Calculated properties

With r2SCAN meta-GGA, we obtain for Mg4Au5Al [P4/mmm, tetragonal] a spectral extent of optical hyperbolicity of 0.00 eV and an average interband ε₂ between 800 and 2500 nm of 31.